DFT results

Within HSE06 hybrid DFT, the (11-20) face of AuCoO2 (space group R-3m) (4.3 Å slab) is found to have an ionization potential of 4.70 eV.